Crystal	Space group	Method	Remark	Bulk modulus [GPa]
Mo3W3Sn2	R-3	GGA-PBEsol	-	247
YTaN2O	Ima2	MACE-MPA-0 (machine-learned potential)	-	191
PbBaCl4	P4/mmm, No. 123	r²SCAN	-	37
Mg2CdS2Se	R3m, No. 160	PET-OMAD-S (machine-learned potential)	-	53
Al2AgSe4	P-42m, No. 111	r²SCAN	-	39
ZrRh	Pm-3m	r²SCAN	-	175
Ni12MnFe3	P4/mmm, No. 123	GGA-PBEsol	-	221
Sc5Co4Pb	P4/mmm	r²SCAN	doubtful	82